When rhombohedral ZnSiSb2 [R3m] is calculated with DFT (PBE), the cell length a is 4.330 angstrom, the unit cell dimension c is 21.03 angstrom, the mass density is 4.917 g/cm3 and the mean distance to the closest neighbouring atom is 2.608 angstrom.
When a 2D slab of bismuth selenide is calculated with r2SCAN meta-GGA, the cell length a is 4.155 angstrom, the mean distance to the closest neighbouring atom is 2.903 angstrom and the distance between the outermost atomic planes is 6.997 angstrom.